{"formula": "Ti2K2Se5", "sg": "C2/c, No. 15", "xc": "r2SCAN+rVV10", "field gradient Vzz (K) [×10²¹ V/m²]": 1.08, "field gradient's asymmetry (K)": 0.65, "quadrupole coupling size (K) [MHz]": 1.58, "highest NQR line (K) [MHz]": 0.842, "field gradient Vzz (Ti) [×10²¹ V/m²]": 1.99, "field gradient's asymmetry (Ti)": 0.42}
{"formula": "RuK3O3", "sg": "Cmcm, No. 63", "xc": "r2SCAN", "gap slope with pressure [meV/GPa]": 1.0, "calculated gap slope with log volume [eV]": -0.03, "calculated least direct gap slope with log volume [eV]": 0.12, "log moment slope with log volume": 0.09, "hydrostatic bulk modulus [GPa]": 34.6}